a (110)-oriented orthorhombic Bi<sub>3</sub>InTe<sub>6</sub> surface (Cmc2<sub>1</sub>) (thickness t = 9.6 Å) was studied in DFT (LDA), where its ionization energy equals 5.60 eV.